{"compound": "dissociation step c-CH(SiI)CHCHCHCH(ad) → c-C5H5(ad) + SiI(ad) on the Si-terminated (011) face of MnP-structured RhSi (axis convention b < a < c)", "method": "RPBE//rev-vdW-DF2", "remark": "not checked against measurements", "ΔE of reaction with adsorbates at infinite separation [eV]": 0.02}
{"compound": "Al adatom on a free-standing 1H-MoS₂ monolayer with a single top-side S vacancy, biaxially stretched by 6%", "system": "relaxed adsorption configuration, approached from below", "method": "r2SCAN+rVV10", "q_Bader(Al) [e]": 1.00, "Hirshfeld atomic spin moment, Al [Bohr magnetons]": 0.01, "total magnetization [Bohr magnetons]": 1, "r_min(Al–S) [Å]": 2.55, "r_min(Al–Mo) [Å]": 3.11}
{"compound": "dissociative electron capture by gaseous CrOBr to give CrO⁻ and atomic bromine", "method": "CCSD(T)//ωB97X-D3(BJ)", "remark": "not checked against measurements; some of this molecule's thresholds have a large triples correction; a ground state's spin is unsure", "thermochemical threshold at 0 K [eV]": 2.71}
{"compound": "reaction TiCpCl3(g) + 5/2 [AlCl3]2(g) + 15/2 H2(g) → Al3Ti(s) + AlCp(g) + AlCl3(g) + 15 HCl(g)", "method": "optB88-vdW//rev-vdW-DF2", "remark": "this method missed its lab check, putting depositions too far uphill", "electronic reaction energy ΔE_r [eV]": 20.45, "reaction free energy at 200 °C with each gas at 1 bar [eV]": 16.03, "reaction free energy at 300 °C with each gas at 1 bar [eV]": 15.14, "reaction free energy at 400 °C with each gas at 1 bar [eV]": 14.26}
{"compound": "the reaction CH3CHC* → CH2CHC* + H* on Co/Si-terminated CoSi(100)", "method": "rev-vdW-DF2", "remark": "this method missed its lab check", "activation energy from the adsorbed reactant [eV]": 0.57}
{"compound": "clean TiN(100) surface", "system": "recoil ejection of N from the surface, kick 25° from the outward normal at a random open azimuth to the N atom, which has 5 N-Ti bonds to the surface and is outermost, 0.71 nm² cell at 0 K, one trajectory after a recoil of 11.89 eV", "method": "r2SCAN molecular dynamics", "potential energy gain after 5.01 fs [eV]": 1.27, "potential energy gain after 9.64 fs [eV]": 3.01, "potential energy gain after 14.8 fs [eV]": 4.87, "potential energy gain after 21.84 fs [eV]": 6.57, "potential energy gain after 30.16 fs [eV]": 7.77, "potential energy gain after 41.08 fs [eV]": 8.40}
{"compound": "regular Ga-O bond near the a-Al₂O₃/a-InGaZnO₄ interface", "system": "2.3 Å into the amorphous InGaZnO4 from interface 1, total charge 0, reaction: among the atoms of Ga-O + H2, a step that breaks Ga-O, In-O, In-O, In-O, Zn-O, Zn-O, Zn-O, O-Al and H-H and forms In-O, In-O, Zn-O, Zn-H, Zn-O, O-H and O-Al", "method": "HSE06", "remark": "one path at one site in one model; a more direct path may be much lower; may include a change elsewhere in the stack; not checked against measurements", "E_TS relative to neutral site + H₂(g) [eV]": 1.56}
{"compound": "Li₂PdAl", "space_group": "F4̄3m, #216", "method": "PBEsol", "remark": "not checked against measurements", "e-ph coupling constant": 0.356, "electron–phonon transport coupling parameter": 0.374, "ω_ln (log-averaged phonon frequency) [meV]": 18.2}
{"compound": "the gas-phase dissociation TaCl3 → TaCl2 + Cl", "method": "PBE0-D3(BJ)//ωB97X-D3(BJ)", "remark": "not checked against measurements; a ground state's spin is unsure", "bond dissociation energy at 0 K [eV]": 4.75}
{"compound": "SiH₂F* → SiHF* + H* on the Si-terminated Mo₅Si₃(110) surface", "method": "RPBE//rev-vdW-DF2", "remark": "the barrier may be too low, as DFT didn't follow the whole path", "activation energy from the adsorbed reactant [eV]": 0.59}
{"compound": "gaseous SiH2FBr", "system": "name: bromofluorosilane", "method": "r2SCAN-D4//ωB97X-D3(BJ)", "remark": "not checked against measurements", "adiabatic electron affinity (AEA) [eV]": 0.28, "first VDE of the corresponding monoanion [eV]": 2.45}
{"compound": "an As dangling bond (backed by one As, one Ga and one In) with S in place of the As near the interface of Al2O3 on As-terminated In0.5Ga0.5As(001)", "system": "0.9 Å into the In0.5Ga0.5As from interface 1, the upper As-terminated (001) face of In0.5Ga0.5As against Al2O3", "method": "HSE06", "remark": "one site in one model", "integrated spin density in charge state -1 [Bohr magnetons]": 1, "nearest-neighbor distance of the S atom, to Ga, charge state -1 [Å]": 2.289, "IAO charge of the S atom, charge state -1 [e]": -0.43, "largest Hirshfeld-projected spin on any one atom, an As atom, charge state -1 [Bohr magnetons]": 0.67}
{"compound": "Si(100)-(2×1), with one F on each dimer atom", "system": "etch step F2(g) → F (on a further Si and a further Si) + F (on a further Si), with the surface's Si-Si parted (the first reaction of F2 near the Si-Ge back bond of (*Ge)SiF3; once the site has reacted with 2 F2; Ge in place of two of the site's Si neighbours), 1.18 nm² cell", "method": "rev-vdW-DF2//r2SCAN+rVV10", "remark": "not checked against measurements", "adsorption energy of the unreacted molecule (negative = exothermic) [eV]": -0.11, "reaction energy from the separated reactants to the product [eV]": -5.51}
{"compound": "Si0.5Ge0.5(100)-(2×1), with one H on each dimer atom, then modified (H replaced by F: 1.6 per nm²)", "system": "recoil ejection of F from the surface, kick along the outward normal to the F atom, which has 1 F-Si bond to the surface and is outermost, 1.22 nm² cell at 0 K", "method": "r2SCAN", "remark": "on a coarse k-mesh that may miss the band edges", "calculated pre-recoil slab bandgap [eV]": 1.62}
{"compound": "4H-SiC", "space_group": "P63mc", "system": "interstitial C, 4H polytype, charge +1, spin 1/2, about C1 symmetry, nucleus: C with 4 Si at 1.84 to 1.90 Å, 3.68 Å from the atom with the most spin, mean of 2 alike", "method": "HSE06", "¹³C hyperfine tensor eigenvalue with the smallest absolute value [MHz]": 14.6, "middle principal component of the carbon-13 HFC tensor (ordered by magnitude) [MHz]": 14.7, "¹³C hyperfine principal value A_zz (largest in magnitude) [MHz]": 24.9, "core-polarization contribution to the ¹³C isotropic hyperfine coupling constant [MHz]": -3.18}
{"compound": "gaseous TaCl(OH)⁺", "system": "triplet, cation of: chloro(hydroxo)tantalum", "method": "ωB97X-D3(BJ)", "harmonic wave number ν̃ of vibration 1 of 6 in order of increasing energy [cm^-1]": 110, "harmonic wave number ν̃ of vibration 2 of 6 in order of increasing energy [cm^-1]": 459, "harmonic wave number ν̃ of vibration 3 of 6 in order of increasing energy [cm^-1]": 468, "harmonic wave number ν̃ of vibration 4 of 6 in order of increasing energy [cm^-1]": 509, "harmonic wave number ν̃ of vibration 5 of 6 in order of increasing energy [cm^-1]": 842, "harmonic wave number ν̃ of vibration 6 of 6 in order of increasing energy [cm^-1]": 3850}
{"compound": "polarite (Pd₂PbBi)", "system": "r2SCAN-relaxed structure, b < a < c", "method": "r2SCAN", "Sharvin conductance per unit area through the (001) plane [×10¹⁵ S/m²]": 0.323, "Sharvin conductance per unit area through the (100) plane [×10¹⁵ S/m²]": 0.361, "Sharvin conductance per unit area through the (010) plane [×10¹⁵ S/m²]": 0.386, "Sharvin conductance per unit area through the (110) plane [×10¹⁵ S/m²]": 0.402, "Sharvin conductance per unit area through the (101) plane [×10¹⁵ S/m²]": 0.367, "Sharvin conductance per unit area through the (011) plane [×10¹⁵ S/m²]": 0.365}
{"compound": "isolated O⁰–Ti⁰ atom pair", "system": "lowest electronic state found, classical scattering, repulsive part of the potential, Ti projectile on a stationary O target, lab-frame energy", "method": "scalar-relativistic r2SCAN", "remark": "not checked against measurements", "stopping cross section due to elastic nuclear collisions at 399 eV [eV Å²]": 297, "stopping cross section due to elastic nuclear collisions at 1198 eV [eV Å²]": 537, "stopping cross section due to elastic nuclear collisions at 3992 eV [eV Å²]": 858, "stopping cross section due to elastic nuclear collisions at 11976 eV [eV Å²]": 1050}
{"compound": "Re (single atom) / free-standing pristine 1L GaS", "method": "HSE06+rVV10 on r2SCAN+rVV10 geometries", "remark": "not checked against measurements; may not be converged; the highest hop lies on one face, not in the crossing", "cross-layer diffusion barrier from the global-minimum site [eV]": 4.07}
{"compound": "gaseous RhCl2", "system": "name: rhodium dichloride", "method": "ωB97X-D3(BJ)", "Hirshfeld partial charge on rhodium [e]": 0.49, "charge on each chlorine atom by Hirshfeld partitioning [e]": -0.24, "Hirshfeld spin population on the Rh atom": 2.40, "Hirshfeld spin population on each Cl atom": 0.30}
{"compound": "isolated Se⁰–Hf⁰ atom pair", "system": "lowest potential curve found, separated-atom asymptote set to zero", "method": "scalar-relativistic r2SCAN", "remark": "not checked against measurements", "energy relative to the separated atoms at R = 0.8 Å [eV]": 493.9, "energy relative to the separated atoms at R = 0.9 Å [eV]": 304.0}
{"compound": "LaPdGa6", "space_group": "P4/mmm", "system": "r2SCAN structure", "method": "LAK", "Fermi velocity averaged over the Fermi surface [×10⁵ m/s]": 8.46}
{"compound": "Si(OEt)4 adsorbed on amorphous InGaZnO4 with 6.9 OH per nm²", "system": "molecularly adsorbed at 0.86 per nm²", "method": "HSE06-D3//r2SCAN+rVV10", "remark": "not checked against measurements; partly dissociated, with a bond stretched by over 18%; one small patch, and a learned potential made the glass; the surface is metastable, as it has a lower form; a bond of the surface opens", "adsorption energy (negative if bound) [eV]": -1.66}
{"compound": "aqueous oxidation of the Si-Si bond of SiH2-SiH2 in the ring SiH2(SiH2)3 (a cluster model of amorphous silicon) by HO2⁻", "system": "extra explicit H2O: 3, etchant: 1 mol/L, reaction type: multistep oxidation", "method": "ωB97M-V/SMD//B3LYP-D4", "remark": "this method missed its lab check", "free energy of the pre-reaction complex with respect to the isolated reactants at 25 °C [kJ mol⁻¹]": 17.1, "Gibbs free energy of the first transition state (Si-O bond formation) relative to the separated reactants at 25 °C [kJ mol⁻¹]": 23.0, "free energy ΔG of the first reaction intermediate (scissile bond intact) relative to the separate reactants at 25 °C [kJ mol⁻¹]": 2.3, "relative Gibbs energy of TS2 (Si-Si cleavage, 25 °C, separated reactants = 0) [kJ mol⁻¹]": 8.4, "Gibbs free energy of the second intermediate (bond cleaved, nothing in its place) relative to the separated reactants at 25 °C [kJ mol⁻¹]": -13.3, "Gibbs energy of the third transition state relative to the separated reactants (Si-O forms and O-O breaks, 25 °C) [kJ/mol]": 26.0}
{"compound": "Al substituting for Ir at the metastable form of the coincidence interface of IrAl(110) with O-terminated α-quartz SiO2(0001)", "system": "substituting on the most compressed Ir site, one antisite atom per 1.27 nm², matched at 10:6 surface cells, rotated by 0°, SiO2 strained by 1.4% and -0.6%", "method": "r2SCAN", "remark": "not checked against measurements; an idealized interface, with no sites tried inside the SiO2; the partner has distorted; the clean interface may be only metastable; the host has moments that may be an artifact", "E_seg relative to a substitutional site in bulk IrAl (negative if bound) [eV]": -1.93}
{"compound": "SiO₂:N on Si(001)", "system": "Si dangling bond (backed by three Si, a centre of the Pb family) near the interface, at a depth of 1.0 Å in the Si from interface 1", "method": "HSE06", "remark": "one site in one model; this method failed its lab check", "unrelaxed charge transition level (0 → -1, initial-state geometry) with respect to the valence band top of Si [eV]": 1.33, "lattice relaxation energy following the vertical 0 → -1 transition [eV]": 0.28, "unrelaxed charge transition level (-1 → 0, initial-state geometry) with respect to the valence band top of Si [eV]": 0.55, "lattice relaxation energy following the vertical -1 → 0 transition [eV]": 0.50, "mass-weighted displacement ΔQ between charge states 0 and -1 [amu^½ Å]": 3.2}
{"compound": "a-In-Ga-O (In:Ga = 3:1) containing an O_i defect", "system": "peroxide configuration when the defect charge is 0, one O coordinated to In at 2.23 and 2.24 Å, the other to In at 2.07 and 2.17 Å, Fermi energy at the conduction band edge, relative to ½O₂", "method": "r2SCAN", "remark": "a learned potential made the glass; not checked against measurements, and a related check on crystals missed; one site in one model", "E_form, charge state 0 [eV]": 0.69, "E_form, charge state -2 [eV]": -0.17}
{"compound": "Al₃Sc", "space_group": "Pm3̄m, #221", "system": "N bound to the Sc vacancy, nitrogen with 4 Al and 1 Sc in its coordination shell", "method": "r2SCAN", "remark": "not checked against measurements", "E_b of interstitial N to the vacancy (no ZPE, E_b > 0 for attraction) [eV]": 0.28, "interstitial N–vacancy binding energy including zero-point energy (positive = attractive) [eV]": 0.27}
{"compound": "m-HfO₂", "system": "carbon interstitial defect (Cᵢ), net spin moment: 0 μB for charge 0, 1 μB for charge -1, metastable defect configuration for charge -1", "method": "HSE06", "remark": "one charge is never the lowest (negative U); the host also self-traps holes; such barriers missed their lab check, and real ones can be far lower", "height of the crossing point above the initial-state minimum in the configuration coordinate diagram, hole capture at q = -1 [eV]": 1.21}
{"compound": "amorphous In-Ga-Zn-O (In:Ga:Zn = 3:1:1)", "system": "In atom (bonded to 6 O; 3.23 Å from the defect) at interstitial H (charge -1; as H on metal; nearest metals In at 1.9 Å, In at 2.0 Å, In at 2.7 Å, Zn at 2.9 Å and In at 3.2 Å)", "method": "HSE06 on r2SCAN geometries", "remark": "such values missed their lab check, which had only other elements; a learned potential made the glass; usually not the lowest form at this charge; includes a lasting rearrangement of the glass", "C_Q(¹¹⁵In) [MHz]": 345}
{"compound": "RuAl", "space_group": "Pm3̄m, #221", "system": "tin substituting for ruthenium (Sn_{Ru})", "method": "optB86b-vdW on r2SCAN geometries", "remark": "not checked against measurements; may not be converged with the cell's size", "E_sol(Sn), μ_Sn = E_bulk(Sn), μ_Ru = E_bulk(Ru) [eV]": 1.21}
{"compound": "Al substituting for Cu at the coincidence interface of Al-terminated θ-CuAl2(001) with O-terminated α-quartz SiO2(0001)", "system": "one antisite atom per 1.08 nm², matched at 3:5 surface cells, rotated by 15°, SiO2 strained by 3.5% and -0.4%", "method": "r2SCAN", "remark": "not checked against measurements; an idealized interface, with no sites tried inside the SiO2; the partner has distorted", "ΔE_seg for the lowest-energy segregation site, bulk CuAl₂ substitutional reference (negative = attractive) [eV]": -0.23}